Simulation summary

* Sr2Pd3ZnAl2Ga2 (space group I2_12_12_1): BEEF-vdW (remark: doubtful: it includes the strain energy of another functional's geometry) heat of formation -0.6 eV per atom
* RbMnO2 (space group P-1): HSE06 hybrid DFT (remark: not the ground state) heat of formation -1.8 eV per atom
* Hf2ZrNi4Si4 (space group Immm): HSE06 hybrid DFT heat of formation -0.9 eV per atom
* SrCaZr2N4 (space group Imma): r2SCAN meta-GGA heat of formation -1.4 eV per atom
* B4P2AsSb (space group Cm): PET-MAD-S 1.6 (machine-learned potential) heat of formation -0.1 eV per atom
* Rb2NaRuF6 (space group Fm-3m): DFT (PBEsol) heat of formation -2.4 eV per atom
* VRh2Ga (space group I4/mmm): MACE-MPA-0 (machine-learned potential) heat of formation -0.6 eV per atom
* LaCoPdSb2 (space group P4/nmm): SCAN+rVV10 (remark: doubtful: it includes the strain energy of another functional's geometry) heat of formation -0.8 eV per atom